Calculated properties

| Crystal | System | Theory | Zero-point correction to the reaction energy (from the separated reactants to the product) [eV] |
|---|---|---|---|
| dimer-reconstructed Si(100)-(2×1) surface with each dimer atom capped by one F | etch step F(g) → F (on the site's own Ge), with the surface's Si-Si and Ge-F parted (the first reaction of F• near the Ge-Si back bond of (*Si)GeF3; once the site has reacted with 2 F2; Ge in place of the reacting Si atom), A = 1.18 nm² per surface cell | r²SCAN+rVV10 | 0.06 |